Simulation summary

Crystal & System & Functional & Result \\
\hline
B1 zirconium nitride & Ag dopant on a Zr site, 1 of 27 replaced & PET-OMat-S (machine-learned potential) & ΔE$_{sub}$ 4.81 eV \\
Mg$_3$Si$_2$ & (100) film, with a thickness of about 8 Å & r2SCAN meta-GGA & density of electronic states g(E) within roughly 0.2 eV on either side of the Fermi level 0.221 states/eV per atom \\